First-principles data

According to PW6B95-D3(BJ)//ωB97X-D3(BJ), the SiHCl₃ silylation of the tantalum precursor Ta((CH₃)₃CN)(N(CH₃)₂)3 in the gas phase, forming Ta((CH₃)₃CN)(N(CH₃)₂)2(SiCl₃) and releasing HN(CH₃)₂ (remark: not checked against measurements) has a H(products) − H(reactants) at 298 K of 38.1 kJ mol⁻¹.

At the PW6B95-D3(BJ)//ωB97X-D3(BJ) (ωB97X-V for some structures) level, the gas-phase silylation Ru(Me-amd)2(CO)2 + SiH2Cl2 → Ru(Me-amd)(SiHCl2)(CO)2 + HMe-amd (HMe-amd: N,N'-dimethylacetamidine, Me-amd: N,N'-dimethylacetamidinate) (remark: not checked against measurements) shows a H(products) − H(reactants) at 298 K of -29.7 kJ mol⁻¹.